Computed values

formula; symmetry; functional; RMS displacement of Au along one axis at 298 K (r2SCAN) [Å]
KAu5 intermetallic; P6/mmm; r²SCAN, harmonic; 0.099